Computed values

- Cs2TaBr5Cl [I4mm]: r²SCAN+rVV10 closest Ta–Cl contact distance 2.37 Å, closest Ta–Br contact distance 2.54 Å, closest Cs–Br contact distance 3.73 Å
- Ba5Au4In [P4/mmm]: r2SCAN barium 5d density of states at the Fermi energy per eV per barium atom 0.91, gold 5d density of states at the Fermi energy per eV per gold atom 0.051, indium 5s density of states at the Fermi energy per eV per indium atom 0.050, indium 5p density of states at the Fermi energy per eV per indium atom 1.02